At the HISS level, a Ge vacancy near the SiO$_{2}$/Si$_{0.75}$Ge$_{0.25}$(110) interface (Si$_{0.75}$Ge$_{0.25}$ strained to Si) (distance into Si$_{0.75}$Ge$_{0.25}$ from interface 1: 2.9 Å, first coordination shell of 1 Ge and 3 Si) (remark: one site in one model; one charge is only metastable; the defect moves or rebonds away from this site; a nearby site is lower; a lower state of another sort isn't counted; not converged with the cell's size; the same calculation in HSE06 missed its lab check) shows a thermodynamic charge-state transition energy (+2/+1) from the valence band top of Si$_{0.75}$Ge$_{0.25}$ of -0.01 eV.
At the r2SCAN+rVV10 level, the reaction O-Si(NCO)3* + NH3 → O-Si(NCO)2(NH2)* + HNCO (co-reactant's ligand exchange; following O-H* + Si(NCO)4 → O-Si(NCO)3* + HNCO; the grafted Si is bonded to one O of the surface) on (101) face of α-cristobalite (SiO$_{2}$) bearing 4.9 single silanols (≡Si–OH) per square nanometre (A$_{cell}$ = 1.63 nm²) (remark: the reference surface relaxed to a lower form) shows an E$_{HOMO}$ (slab, vs. vacuum, before reaction) of -7.99 eV and a lowest unoccupied energy level of the starting slab with respect to vacuum of -1.39 eV.
According to DFT-r2SCAN, vacancy-assisted Be migration in Ni$_{2}$Al$_{3}$ intermetallic in P$\bar{3}$m1, #164 (substituting for Al, as a complex with a vacant Al site) (remark: not checked against measurements; an upper bound; activation energies built on it missed their lab check) has an E$_{m}$ in the (001) plane of 1.05 eV, an upper bound on the barrier to 3D long-range migration, E$_{m}$ of 1.19 eV and a highest saddle-point energy for solute jumps, relative to the most stable solute–vacancy pair of 0.99 eV.
According to DD-r2SCAN, the v$_{O}$–C$_{O}$ complex in baddeleyite-type hafnia (O sites: CN = 4 to Hf, d$_{avg}$ = 2.20 Å, and CN = 3 to Hf, d$_{avg}$ = 2.08 Å, M = 0 μB (q = +2), 1 μB (q = +1), metastable at q = +1) (remark: it has rearranged away from the named sites; one charge is never the lowest (negative U)) has a ΔQ (+2/+1) of 5.16 amu^½ Å and a largest shift in atomic position between the relaxed +2 and +1 charge states of 0.69 Å.
According to DFT-HSE06, B on Si's site next to F on O's site in Si2N2O in Cmc21 (charge -1, spin 1/2, about C1 symmetry, nucleus: O with 2 Si at 1.61 to 1.63 Å, 4.08 Å from the atom with the most spin) (remark: this charge is never the stable one) has a ¹⁷O Fermi contact term of -11.9 MHz, an anisotropic ¹⁷O hyperfine coupling constant b (A∥ = a + 2b) of -0.65 MHz, a C$_{Q}$(¹⁷O) of -5.35 MHz, an asymmetry parameter η of 0.10, a spin density integrated over the atom's Voronoi cell of 0.006 electrons and a s-orbital spin population in the atom's PAW sphere of 0.001 electrons.
According to HSE06-D3(BJ)//r2SCAN+rVV10, the reaction OH* + phenol → OPh* + H2O (surface group's replacement) on hydroxylated hexagonal-phase La$_{2}$O$_{3}$ (0001) (OH coverage = 10.0 nm⁻²) (in-plane supercell area 1.20 nm²) (remark: not checked against measurements; a barrierless path may exist; a higher saddle may lie on the way; the product isn't quite the equation's; the saddle covers only a later part of the step; the saddle covers only part of the step) has a backward barrier from the adsorbed products of 0.11 eV.
At the ωB97M-V/SMD//B3LYP-D4 with 12 explicit outer waters plus a DLPNO-CCSD(T) correction found without them level, the formation of [Hf(C$_{4}$H$_{4}$O$_{4}$)(OH)$_{2}$(H$_{2}$O)$_{2}$] from [Hf(OH)$_{4}$(H$_{2}$O)$_{2}$] and C$_{4}$H$_{6}$O$_{4}$ in aqueous solution with release of 2 H$_{2}$O (ligand, in any protonation state: succinate) (remark: not checked against measurements, and ωB97M-V/SMD's mean absolute error on binding constants is 2.5 log units) shows a decimal logarithm of the equilibrium constant K at 25 °C of 6.2.
According to HSE06 on r2SCAN geometries, ZnTe (F-43m) with Na on 6.25% of the Zn sites (1.1×10²¹ cm⁻³) (periodic array of neutral dopants, at the undoped r2SCAN+rVV10 lattice, no spin-orbit coupling) (remark: not checked against measurements) has an impurity potential seen by holes 0.23 eV from E$_{V}$ at a crystal momentum transfer of 0.73 Å⁻¹ (rms matrix element × V$_{cell}$) of 65 eV Å³.
According to r2SCAN+rVV10, a loss peak (mostly the Ga-H stretch of GaH bonded to three N) in the infrared difference spectrum (after less before, reacting groups only, field normal to the surface, 20 cm-1 line width) of the step H* + H* → H2(g) (at two neighbouring top atoms (Ga-H and Ga-H); with H on three top atoms in four) on H-covered Al0.25Ga0.75N(0001) (1.0 nm² per periodic cell) (remark: the product may have lower forms) has an ω$_{harm}$ of 2011 1/cm.
According to DFT-PBEsol, cobalt aluminide (CoAl) in Pm$\bar{3}$m, #221 ((110)[001] shear superimposed on a constant hydrostatic tensile stress of 2 GPa, other stress components relaxed, stress and strain relative to the hydrostatic state) (remark: not checked against measurements) has an ideal shear strength (first maximum of the true stress) of 22.0 GPa and a critical engineering shear strain at the stress peak of 28 %.
According to DD-r2SCAN, the v$_{O}$–Sc$_{Hf}$ complex in HZO (HfZrO$_{4}$) in Pc, #7 (O site, 2 Hf + 2 Zr neighbours at a mean 2.19 Å, net moment 1 μB at charge 0 and 0 μB at charge -1, metastable form at charge 0) (remark: the host also self-traps holes; such values missed their lab check) has a vertical PL energy, valence band hole captured by the defect at q = -1 of 3.55 eV and a vertical optical transition energy for hole ionization at q = 0 of 5.42 eV.
At the rev-vdW-DF2 level, the loss of one H atom from adsorbed Si$_{2}$H$_{6}$ to the Ru(10$\bar{1}$5) surface, leaving SiH$_{3}$SiH$_{2}$* and H*, at a silicon precoverage of 5.9 atoms per nm² (slab cell with a surface area of 1.35 nm²) (remark: this method missed its lab check on clean surfaces' barriers; an adsorbate has partly split; an adsorbed state may be short-lived; it may split as it lands) shows an activation barrier relative to the adsorbed reactant of 0.01 eV.
At the r2SCAN+rVV10 level, the Au(111) surface carrying 4.6 adsorbed fluorine atoms per nm², with no termination before adsorption (0.87 nm² slab cell) shows a back bonds broken per computational cell of 0.
At the r2SCAN+rVV10 level, N-doped antipolar Pbca Hf$_{0.5}$Zr$_{0.5}$O$_{2}$ (3.12% of anion sites) with charge-compensating vacancies on 1.56% of the O sites (epitaxially strained to the (111) plane of the polar phase at -2% biaxial strain, in its own lowest-energy orientation, single Hf$_{16}$Zr$_{16}$O$_{61}$N$_{2}$ SQS) shows a cell volume per cation of 32.79 Å3 and an in-plane film stress, averaged over the two in-plane directions (tensile > 0) of -7.5 GPa.
At the DFT-HSE06 level, Te on O's site in bixbyite In2O3 in Ia-3 (charge +1, spin 1/2, about C1 symmetry, nucleus: O with 4 In at 2.14 to 2.28 Å, 3.36 Å from the atom with the most spin) (remark: this charge is never the stable one) shows a ¹⁷O HFC principal value A$_{ii}$ (lowest in magnitude) of -37.2 MHz, a ¹⁷O HFC principal value A$_{ii}$ (second largest in magnitude) of -38.0 MHz, a principal component of A(¹⁷O) with the largest absolute value of -63.8 MHz and a core contribution to the ¹⁷O Fermi contact term of 6.46 MHz.
At the r2SCAN+rVV10 level, a 4-atom Bi cluster on bare rutile TiO2(110) (lowest form found, unreacted with the surface) (remark: this method missed its lab check; depends on the slab's thickness) shows an E$_{b}$ = [n E$_{adatom}$/slab − E$_{cluster}$/slab − (n − 1) E$_{slab}$]/n of 1.27 eV, an E_(N−1) + E$_{1}$ − E$_{N}$ (adsorbed clusters and isolated adatom) of 1.62 eV, an energy released per atom on forming the adsorbed cluster from free gas-phase atoms (positive if exothermic) of 2.21 eV and a fragmentation energy into adsorbed clusters of 2 and 2 atoms of 2.17 eV.